DFT results

With r²SCAN on HSE06 geometries, we obtain for the gallium vacancy next to substitutional tellurium on the phosphorus site (V_Ga–Te_P) in zinc-blende gallium phosphide (space group F-43m, cubic) (charge +1, spin 3/2, about C3v symmetry, nucleus: P with 4 Ga at 2.36 to 2.37 Å, 3.79 Å from the atom with the most spin, mean of 3 alike) (remark: the ground state is unsure; the isotropic part lacks core polarization) an isotropic ³¹P hyperfine coupling constant of 17.5 MHz and a ³¹P anisotropic hyperfine coupling constant b (A∥ = a + 2b) of 6.58 MHz.